Crystal, Space group, Theory, Result
Ba2Cu3Ge5, Ibam, r2SCAN, volume 20.4 Å3/atom
AuBi2Te, R-3m, r2SCAN+rVV10, DOS(EF) (with SOC) 0.55 per eV per atom